formula & symmetry & functional & result \\
\hline
BaF$_7$W & P2$_1$/m & HSE06 & computed E$_{gap}$ 1.89 eV \\
CrFe$_{11}$Si$_4$ & R-3m & r2SCAN & mean Bader charge on chromium atoms 0.60 e; mean Bader charge on iron atoms 0.01 e; mean Bader charge on silicon atoms -0.17 e \\
Ir$_4$MoTi$_5$ & P4/mmm & r2SCAN & density of states at the Fermi energy 0.85 per eV per atom \\
YTa2CrC4 & Cmcm & r2SCAN & principal component of the electric field gradient at the chromium site 3.67 ×10²¹ V/m²; EFG asymmetry (Cr) 0.58; abs(C$_Q$) for Cr 13.3 MHz; highest-frequency Cr NQR line 7.03 MHz \\
PtSSe & R-3m & r2SCAN+rVV10 & electron band mass 0.48 m_0 \\
As$_2$GaK$_2$Na & Ibam & r2SCAN+rVV10 & principal component of the electric field gradient at the arsenic site -14.4 ×10²¹ V/m²; EFG asymmetry (As) 0.18; abs(C$_Q$) for As 108 MHz; highest-frequency As NQR line 54.5 MHz \\
AgGaP$_2$Se$_6$ & P-31c & r2SCAN+rVV10 & electron mass m* in the basal (ab) plane 0.21 m_0; m$_e$*[001] 0.30 m_0 \\
Co$_2$GaLaN & Cmcm & r2SCAN & number of electrons in occupied 5d states per La atom 2.0; centre of gravity of the occupied La 5d states with respect to the Fermi energy -2.96 eV; number of electrons in occupied 4f states per La atom 0.2; centre of gravity of the occupied La 4f states with respect to the Fermi energy -2.28 eV; number of electrons in occupied 3d states per Co atom 7.7; centre of gravity of the occupied Co 3d states with respect to the Fermi energy -2.29 eV \\
InNi$_5$Zn$_4$ & P4/mmm & r2SCAN & E$_{form}$ -0.21 eV per atom \\
InRh$_4$Ti$_3$ & Pmma & r2SCAN & resistivity–mean free path product along the worst axis 35.2 ×10⁻¹⁶ Ω m² \\
FeNi$_2$ & Cmcm & r2SCAN & Fe atomic magnetic moment μ(Fe) 3.08 μ_B \\
IrRh$_5$Zr$_2$ & Pbam & r2SCAN & density of states at the Fermi level with spin-orbit coupling 0.78 per eV per atom; binding energy per atom relative to free atoms (SOC included) 6.23 eV per atom \\
Fe3Ir & Fm-3m & r2SCAN & mean Bader charge on iron atoms 0.41 e; mean Bader charge on iridium atoms -1.24 e \\
As$_2$S$_2$Se & R-3m & r2SCAN+rVV10 & pressure derivative of the band gap -31.3 meV/GPa; computed volumetric deformation potential of the energy gap 1.06 eV; computed hydrostatic deformation potential of the lowest direct gap (dE/d ln V) 3.16 eV; B 34.0 GPa \\
CoIrNiTi & Pmmm & r2SCAN & magnitude of the Ti spin magnetic moment with spin-orbit coupling 0.30 μ_B; magnitude of the Co spin magnetic moment with spin-orbit coupling 1.60 μ_B; magnitude of the Ni spin magnetic moment with spin-orbit coupling 0.20 μ_B; magnitude of the Ir spin magnetic moment with spin-orbit coupling 0.23 μ_B; net spin moment μ$_S$ from a spin-orbit calculation 1.51 μB per formula unit \\
In$_2$Na$_2$S$_3$Te & C2 & r2SCAN+rVV10 & electron band mass 0.28 m_0 \\